DFT results

rhombohedral LaCoH6 (space group R-3m)
functional: PBEsol
static dielectric constant: 28

Nb2Ge (space group P4/nmm)
functional: HSE06
volume: 17 Å³/atom

cubic HfS2 (space group Fd-3m)
functional: HSE06
computed band gap: 1.4 eV
experiment: HfS2 (phase not stated): band gap 1.96 eV (single crystal, 298 K, indirect, E perpendicular to c, optical transmission)

GaAg3 (space group P-6m2), on the lattice of AuAg3
functional: r2SCAN
computed band gap: 0.0 eV